Simulation summary

Q: What does r2SCAN+rVV10 give for AgHg2GaSe4 (space group I-42m, no. 121)?
A: The color coordinate L* is 64, the color coordinate a* is -4, the CIELAB yellow-blue coordinate b* is 8 and the chroma (C*_ab) is 9.

Q: What does r2SCAN meta-GGA give for CaPtCuGa2 (space group I-4m2)?
A: The color coordinate L* is 86, the color coordinate a* is -2, the CIELAB yellow-blue coordinate b* is 14 and the chroma (C*_ab) is 14.

Task: estimate the r2SCAN meta-GGA result for NpNiSi3 (space group I4mm, no. 107).
Answer: color coordinate L* 78, color coordinate a* 1, CIELAB yellow-blue coordinate b* 0.00 and chroma (C*_ab) 1

Task: estimate the r2SCAN meta-GGA result for USbS (space group P4/nmm, no. 129).
Answer: color coordinate L* 67, color coordinate a* 7, CIELAB yellow-blue coordinate b* 5 and chroma (C*_ab) 8

Task: estimate the r2SCAN meta-GGA result for AcRuOsSi2 (space group I-4m2).
Answer: color coordinate L* 71, color coordinate a* -3, CIELAB yellow-blue coordinate b* 3 and chroma (C*_ab) 4

Task: estimate the r2SCAN meta-GGA result for CaRh3Ge7 (space group R-3c, no. 167).
Answer: color coordinate L* 77, color coordinate a* 1, CIELAB yellow-blue coordinate b* -1 and chroma (C*_ab) 1

Q: What does r2SCAN+rVV10 give for TlAg2TeBr8 (space group P2/m, no. 10)?
A: The color coordinate L* is 63, the color coordinate a* is -2, the CIELAB yellow-blue coordinate b* is -4 and the chroma (C*_ab) is 4.

Task: estimate the r2SCAN meta-GGA result for Ca2PdP2 (space group C2/m).
Answer: color coordinate L* 66, color coordinate a* 1, CIELAB yellow-blue coordinate b* -3 and chroma (C*_ab) 3

Q: What does r2SCAN meta-GGA give for Sr2AgAu4Ge3 (space group P-4m2, no. 115)?
A: The color coordinate L* is 81, the color coordinate a* is -4, the CIELAB yellow-blue coordinate b* is 1 and the chroma (C*_ab) is 4.

Task: estimate the r2SCAN meta-GGA result for Zr6Bi2Sb (space group P-62m).
Answer: color coordinate L* 77, color coordinate a* 2, CIELAB yellow-blue coordinate b* 16 and chroma (C*_ab) 16

Q: What does r2SCAN meta-GGA give for Pd12GaSn3 (space group P4/mmm, no. 123)?
A: The color coordinate L* is 85, the color coordinate a* is -1, the CIELAB yellow-blue coordinate b* is 3 and the chroma (C*_ab) is 3.

Task: estimate the r2SCAN meta-GGA result for MnP-type PdSn.
Answer: color coordinate L* 82, color coordinate a* 0.00, CIELAB yellow-blue coordinate b* 1 and chroma (C*_ab) 1